{"formula": "TaNbO₅", "sg": "P2₁/m, No. 11", "case": "N_O (next to 1 Nb and 1 Ta), 1 of 20 replaced", "xc": "HSEsol", "remark": "doubtful", "calculated largest Eg near the Fermi energy [eV]": 2.579}
{"formula": "Al₅GaN₆", "sg": "P31m, No. 157", "xc": "PBE0", "calculated largest Eg near the Fermi energy [eV]": 5.882, "calculated energy gap between occupied and unoccupied states [eV]": 5.882}
{"formula": "ordered ScGa₀.₅Al₀.₅O₃", "sg": "Cm, No. 8", "case": "Cl_O (next to 1 Al, 1 Ga and 2 Sc), 1 of 24 replaced", "xc": "HSE03", "calculated largest Eg near the Fermi energy [eV]": 3.276, "calculated energy gap between occupied and unoccupied states [eV]": 0.742, "cell spin magnetic moment [μ_B]": 1, "largest atomic spin magnetic moment [μ_B]": 0.209}
{"formula": "ordered Sc₀.₈₇₅In₀.₁₂₅N", "sg": "C2/m, No. 12", "xc": "HSE03", "calculated largest Eg near the Fermi energy [eV]": 1.316, "calculated energy gap between occupied and unoccupied states [eV]": 1.316}